HSE run on clausthalite (lead selenide), Zn in an interstitial position (Zn_i) (remark: a further charge may be stable; a lower state may be missing; this method missed its lab check) finished: highest stable charge = 2 e, lowest stable charge = 0.00 e